First-principles data

We ran r²SCAN with semicore states on an O atom (bonded to 1 In and 2 Ga at 1.82 to 2.10 Å) in amorphous In-Ga oxide (In:Ga = 1:2) (defect-free, quenched sample 7) (remark: such values missed their lab check; a learned potential made the glass) and found that its C_Q(¹⁷O) is 7.09 MHz.
We ran LAK on r²SCAN geometries on an O atom (bonded to 1 In, 1 Ga and 1 Zn; 3.85 Å from the defect) at interstitial H (charge -1; as H on metal; nearest metals In at 1.8 Å, In at 2.2 Å, Zn at 2.8 Å, In at 3.2 Å and Ga at 3.4 Å) in amorphous In-Ga-Zn-O (In:Ga:Zn = 3:2:1) (remark: such values missed their lab check; a learned potential made the glass; usually not the lowest form at this charge) and found that its C_Q(¹⁷O) is 3.41 MHz.
When an O atom (bonded to 3 In; 2.49 Å from the defect) at interstitial H (charge +1; as a hydroxyl; nearest metals In at 2.6 Å, In at 2.7 Å, In at 2.7 Å, In at 3.0 Å and In at 3.1 Å) in amorphous In-Ga-Zn-O (In:Ga:Zn = 4:1:1) is calculated with r²SCAN (remark: such values missed their lab check; a learned potential made the glass), the C_Q(¹⁷O) is 5.53 MHz and the asymmetry η_Q of the quadrupole coupling tensor is 0.34.
We ran HSE06 on r²SCAN geometries on an O atom (bonded to 2 Ga and 1 Zn; 3.17 Å from the defect) at an O vacancy (charge +2; the missing O was bonded to 3 Ga; nearest metals Ga at 1.7 Å, Ga at 1.9 Å, Ga at 2.5 Å, Ga at 3.3 Å and Zn at 3.3 Å) in amorphous Ga-Zn oxide (Ga:Zn = 2:1) (remark: such values missed their lab check; a learned potential made the glass; includes a lasting rearrangement of the glass) and found that its C_Q(¹⁷O) is 6.13 MHz.
When an O atom (bonded to 3 In and 1 Zn at 2.16 to 2.27 Å) in amorphous In-Ga-Zn-O (In:Ga:Zn = 3:1:1) (defect-free, quenched sample 7) is calculated with LAK on r²SCAN geometries (remark: such values missed their lab check; a learned potential made the glass), the C_Q(¹⁷O) is 2.05 MHz.
When an O atom (bonded to 4 In; 2.98 Å from the defect) at an O vacancy with one H 2.1 Å away (charge -1; as H on metal; the missing O was bonded to 3 In and 1 Zn; the metals nearest to the vacant site are In at 1.6 Å, In at 1.8 Å, Zn at 2.4 Å, In at 2.8 Å and In at 3.5 Å) in amorphous In-Ga-Zn-O (In:Ga:Zn = 10:1:1) is calculated with HSE06 on r²SCAN geometries (remark: such values missed their lab check; a learned potential made the glass; it may ionize in a larger cell; metals trap two of the electrons, and in HSE06 such forms are almost never as stable as charge +1; the sign means little, as η is near 1), the C_Q(¹⁷O) is -1.57 MHz.
We ran LAK on r²SCAN geometries on an O atom (bonded to 3 Ga; 3.56 Å from the defect) at an O vacancy holding one H (charge -1; as H on metal; the missing O was bonded to 2 Ga and 1 Zn; nearest metals Zn at 1.7 Å, Ga at 1.7 Å, Ga at 2.1 Å, Zn at 3.4 Å and Ga at 3.5 Å) in amorphous Ga-Zn oxide (Ga:Zn = 1:1) (remark: such values missed their lab check; a learned potential made the glass; metals trap two of the electrons) and found that its C_Q(¹⁷O) is 4.18 MHz.
We ran LAK on r²SCAN geometries on an O atom (bonded to 1 In and 3 Zn; 3.99 Å from the defect) at an O vacancy holding one H (charge -1; as H on metal; the missing O was bonded to 2 In and 2 Zn; nearest metals In at 1.7 Å, Zn at 1.9 Å, In at 2.1 Å, Zn at 2.4 Å and Ga at 3.4 Å) in amorphous InGaZnO4 (cooled at 3 K/ps) (remark: such values missed their lab check; a learned potential made the glass; it may ionize in a larger cell; metals trap two of the electrons, and in HSE06 such forms are almost never as stable as charge +1) and found that its C_Q(¹⁷O) is -2.40 MHz.
We ran r²SCAN on an O atom (bonded to 2 Ga and 1 Zn; 3.94 Å from the defect) at interstitial H (charge +1; as a hydroxyl; nearest metals Ga at 2.3 Å, Ga at 2.4 Å, Zn at 2.5 Å, Zn at 2.6 Å and Ga at 3.1 Å) in amorphous In-Ga-Zn-O (In:Ga:Zn = 1:4:1) (remark: such values missed their lab check; a learned potential made the glass; the sign means little, as η is near 1) and found that its C_Q(¹⁷O) is 4.51 MHz and its asymmetry η_Q of the quadrupole coupling tensor is 0.91.
When an O atom (bonded to 3 Ga; 3.69 Å from the defect) at interstitial H (charge -1; as a hydroxyl; nearest metals Ga at 2.5 Å, Ga at 2.5 Å, Ga at 2.6 Å, Ga at 2.6 Å and Ga at 3.0 Å) in amorphous In-Ga oxide (In:Ga = 1:5) is calculated with HSE06 on r²SCAN geometries (remark: such values missed their lab check; a learned potential made the glass; metals trap two of the electrons, and in HSE06 such forms are almost never as stable as charge +1), the C_Q(¹⁷O) is 6.13 MHz.
We ran LAK on r²SCAN geometries on an O atom (bonded to 1 Ga and 3 Zn; 3.12 Å from the defect) at an O vacancy holding one H (charge -1; as H on metal; the missing O was bonded to 2 Ga and 1 Zn; nearest metals Ga at 1.4 Å, Ga at 1.6 Å, Zn at 1.7 Å, Zn at 3.2 Å and Zn at 3.3 Å) in non-crystalline Ga-Zn oxide of metal composition Ga:Zn = 1:5 (remark: such values missed their lab check; a learned potential made the glass; it may ionize in a larger cell; metals trap two of the electrons, and in HSE06 such forms are almost never as stable as charge +1) and found that its C_Q(¹⁷O) is 1.39 MHz.
When an O atom (bonded to 1 Ga and 2 Zn; 3.94 Å from the defect) at interstitial H (charge -1; as a hydroxyl; nearest metals Ga at 2.3 Å, Ga at 2.5 Å, Ga at 2.5 Å, Zn at 3.0 Å and Zn at 3.5 Å) in amorphous Ga-Zn oxide (Ga:Zn = 1:2) is calculated with LAK on r²SCAN geometries (remark: such values missed their lab check; a learned potential made the glass; metals trap two of the electrons, and in HSE06 such forms are almost never as stable as charge +1), the C_Q(¹⁷O) is 4.68 MHz.
When an O atom (bonded to 2 Ga and 1 Zn; 3.72 Å from the defect) at an O vacancy (charge +2; the missing O was bonded to 3 Ga; nearest metals Ga at 1.8 Å, Ga at 2.4 Å, Ga at 2.6 Å, Ga at 2.9 Å and Ga at 3.3 Å) in amorphous Ga-Zn oxide (Ga:Zn = 5:1) is calculated with HSE06 on r²SCAN geometries (remark: such values missed their lab check; a learned potential made the glass; includes a lasting rearrangement of the glass), the C_Q(¹⁷O) is 5.43 MHz.
We ran r²SCAN with semicore states on an O atom (bonded to 1 In and 3 Zn at 1.92 to 2.14 Å) in non-crystalline In-Zn oxide of metal composition In:Zn = 1:1 (defect-free, quenched sample 7) (remark: such values missed their lab check; a learned potential made the glass) and found that its C_Q(¹⁷O) is 2.26 MHz.
We ran LAK on r²SCAN geometries on an O atom (bonded to 4 In; 2.65 Å from the defect) at interstitial H (charge -1; as H on metal; nearest metals In at 1.9 Å, In at 2.0 Å, In at 2.8 Å, In at 3.0 Å and In at 3.3 Å) in amorphous In2O3 (remark: such values missed their lab check; a learned potential made the glass; usually not the lowest form at this charge) and found that its C_Q(¹⁷O) is 2.37 MHz.
We ran r²SCAN on an O atom (bonded to 2 Ga and 1 Zn; to 1 In, 2 Ga and 1 Zn without the defect; 2.85 Å from the defect) at interstitial H (charge +1; as a hydroxyl; nearest metals Ga at 2.3 Å, Ga at 2.4 Å, In at 2.8 Å, Ga at 2.9 Å and In at 3.0 Å) in amorphous In-Ga-Zn oxide (In:Ga:Zn = 1:2:1) (remark: such values missed their lab check; a learned potential made the glass; includes a lasting rearrangement of the glass) and found that its C_Q(¹⁷O) is 5.05 MHz and its asymmetry η_Q of the quadrupole coupling tensor is 0.37.